DFT results

According to HSE06+D3, As2SO2 (P1) (P1-ordered, unlike-pair fraction 67%) has an a-axis length of 9.094 angstrom, a b lattice parameter of 4.849 angstrom, a cell length c of 5.401 angstrom, a density ρ of 3.388 g/cc and a mean nearest-neighbour distance of 1.878 angstrom.
At the r2SCAN+rVV10 level, WNb3S7Te (Pm) shows an a-axis length of 5.789 angstrom, a b lattice parameter of 3.345 angstrom, a cell length c of 12.60 angstrom, a density ρ of 5.545 g/cc, a mean nearest-neighbour distance of 2.469 angstrom and a cell angle beta (conventional cell) of 90.29 deg.
According to DFT (r2SCAN), Mo2W2PdPt7 (Pmm2) has an a-axis length of 2.765 angstrom, a b lattice parameter of 3.962 angstrom, a cell length c of 16.59 angstrom, a density ρ of 18.56 g/cc, a mean nearest-neighbour distance of 2.731 angstrom and a min. Pt–1NN distance of 2.703 angstrom.
Experiment gives ZnO (zincite, P63mc) a density of 5.68 g/cm³ (from specific gravity). According to hybrid DFT (HSE06), ZnO (I4/m) has an a-axis length of 8.239 angstrom, a cell length c of 3.371 angstrom, a density ρ of 4.725 g/cc and a mean nearest-neighbour distance of 1.913 angstrom.
Experimentally, Cu2O (Pn-3m) has a = 4.26 Å (cubic) and a density of 6.1 g/cm³ (Cu2O type, 293 K, X-ray density). According to hybrid DFT (HSE06), cuprite cuprous oxide has an a-axis length of 4.282 angstrom, a density ρ of 6.054 g/cc, a mean nearest-neighbour distance of 1.854 angstrom, a min. O–1NN distance of 1.854 angstrom and a first-shell O bond distance (max.) of 1.854 angstrom.
According to DFT (r2SCAN), Tl2RuCl2Br4 (C2/m) ((010)-plane biaxial strain: -1.5%) has an a-axis length of 11.78 angstrom, a b lattice parameter of 7.535 angstrom, a cell length c of 7.434 angstrom, a density ρ of 5.794 g/cc, a mean nearest-neighbour distance of 2.622 angstrom and a min. Ru–1NN distance of 2.291 angstrom.
According to DFT (PBEsol), CrWN2 (Cm) ((001)-plane biaxial strain: -2.25%) has an a-axis length of 4.799 angstrom, a b lattice parameter of 2.810 angstrom, a cell length c of 5.577 angstrom, a density ρ of 12.16 g/cc, a mean nearest-neighbour distance of 2.075 angstrom and a min. N–1NN distance of 2.062 angstrom.
According to DFT (r2SCAN), SbAl4PAs4 (Imm2) (at 4 GPa) has an a-axis length of 3.939 angstrom, a b lattice parameter of 3.947 angstrom, a cell length c of 29.59 angstrom, a density ρ of 4.045 g/cc, a mean nearest-neighbour distance of 2.429 angstrom and a min. Sb–1NN distance of 2.741 angstrom.